Simulation summary

DFT (r2SCAN) predicts that RbNa2GeF8 (P2/m, no. 10) has a 4p-projected electron count per Rb site in the occupied bands of 6.0, an occupied Rb 4p band center relative to the valence band maximum of -6.46 eV, a 4s-projected electron count per Ge site in the occupied bands of 0.5, an occupied Ge 4s band center relative to the valence band maximum of -6.17 eV, a 4p-projected electron count per Ge site in the occupied bands of 0.7 and an occupied Ge 4p band center relative to the valence band maximum of -3.45 eV. r2SCAN shifted to the HSE06 gap predicts that half-Heusler HfCoBi has a refractive index n (λ → ∞) of 4.13, a high-frequency dielectric constant of 17.1, an index of refraction at 589 nm of 5.56, an energy at which direct absorption first reaches 1 per micrometre of 1.94 eV, a computed blueshift of the absorption onset from the bandgap of 0.72 eV and an energy at which direct absorption first reaches 10 per micrometre of 1.97 eV.